A La dopant on a Si site ($\mathrm{La_{Si}}$) in β-carborundum (uncharged, spin moment 1 μ$_B$ per defect, 1e20 defects per cm³, 300 K, single-mode relaxation time approximation) was studied in PBEsol (partly with r2SCAN force constants) + T-matrix and Boltzmann transport (remark: the same calculation in r2SCAN missed its lab check; leaves out scattering by the defect's spin or reorientation; may not be converged in the phonon mesh; from a small supercell, whose images affect the defect strongly; sensitive to a small gap between the defect's levels), where its frequency below which phonons carry 50% of the heat equals 7.7 THz and its phonon mean free path at 50% cumulative thermal conductivity equals 56 nm.